First-principles data

SnGe3Se2Te2 (Pm) (-0.5% (001) biaxial strain) was studied in rev-vdW-DF2, where its longest center-to-vertex distance in the Sn coordination polyhedron equals 2.829 angstrom and its strain component in the direction normal to (001) equals 0.385 %.
Within DFT (PBEsol), MgSnH3 (Cmcm) (P = 2 GPa) is found to have a longest center-to-vertex distance in the Sn coordination polyhedron of 2.469 angstrom and a relative volume change of -4.654 %.
Within r2SCAN meta-GGA, Sn4SiGe5 (Imm2) (-1.5% uniaxial strain along [010]) is found to have a longest center-to-vertex distance in the Sn coordination polyhedron of 2.772 angstrom and a mean strain normal to the load axis of 0.344 %.
Within DFT (PBEsol), CoNi3Cu2Sn2 (Pm) (+1.6% (010) biaxial strain) is found to have a longest center-to-vertex distance in the Sn coordination polyhedron of 2.734 angstrom and a strain component in the direction normal to (010) of -1.387 %.
Within rev-vdW-DF2, PtP2SnSe6 (C2) (-0.5% [001] uniaxial strain) is found to have a longest center-to-vertex distance in the Sn coordination polyhedron of 3.270 angstrom and a mean strain normal to the load axis of 0.076 %.
TiMo2SnSe8 (C2/m) (-2% [001] uniaxial strain) was studied in DFT (PBEsol), where its longest center-to-vertex distance in the Sn coordination polyhedron equals 2.737 angstrom and its mean strain normal to the load axis equals 0.452 %.
Within DFT (PBEsol), Si5Ge2Sn3 (Cm) (+2% (001) biaxial strain) is found to have a longest center-to-vertex distance in the Sn coordination polyhedron of 2.819 angstrom and a strain component in the direction normal to (001) of -1.569 %.
Within DFT (PBE), ZnSnCTe (I212121) (+2% (001) biaxial strain) is found to have a longest center-to-vertex distance in the Sn coordination polyhedron of 2.249 angstrom and a strain component in the direction normal to (001) of -1.651 %.
Within DFT (PBEsol), PbSnS2 (Cm) (-1.5% (010) biaxial strain) is found to have a longest center-to-vertex distance in the Sn coordination polyhedron of 2.891 angstrom and a strain component in the direction normal to (010) of 1.162 %.
SnGe2STe2 (Cm) (+1% uniaxial strain along [010]) was studied in DFT (PBE), where its longest center-to-vertex distance in the Sn coordination polyhedron equals 3.365 angstrom and its mean strain normal to the load axis equals -0.325 %.
Zn2PbSn (Pm) (+2% (001) biaxial strain) was studied in DFT (PBE), where its longest center-to-vertex distance in the Sn coordination polyhedron equals 3.104 angstrom and its strain component in the direction normal to (001) equals -2.233 %.
Sn2Si4C5Ge (Pm) (-1.2% [100] uniaxial strain) was studied in r2SCAN meta-GGA, where its longest center-to-vertex distance in the Sn coordination polyhedron equals 2.439 angstrom and its mean strain normal to the load axis equals 0.349 %.
Within r2SCAN meta-GGA, GePb3C3Sn (Pmm2) (-0.75% [100] uniaxial strain) is found to have a longest center-to-vertex distance in the Sn coordination polyhedron of 2.237 angstrom and a mean strain normal to the load axis of 0.194 %.
Within DFT (PBEsol), CaPtCdSn (Amm2) is found to have a longest center-to-vertex distance in the Sn coordination polyhedron of 3.501 angstrom.
AgCu4NiSn2 (Pm) (+1.6% (010) biaxial strain) was studied in r2SCAN meta-GGA, where its longest center-to-vertex distance in the Sn coordination polyhedron equals 3.068 angstrom and its strain component in the direction normal to (010) equals -1.557 %.
Sn3SiGe4 (Cm) (-1% (001) biaxial strain) was studied in DFT (PBE), where its longest center-to-vertex distance in the Sn coordination polyhedron equals 2.797 angstrom and its strain component in the direction normal to (001) equals 0.726 %.